Computed values

At the PBE level, BaCaV2O6 (P4/mmm) (alternating spin-up and spin-down (001) planes) shows an average DOS within approximately ±0.2 eV of the Fermi level of 0.352 states/eV per atom and a ΔE with respect to the FM-initialized state of 3.17 meV per V atom.
According to optB88-vdW, Cs2AuF4 (I4/mmm) has an average DOS within approximately ±0.2 eV of the Fermi level of 0.412 states/eV per atom.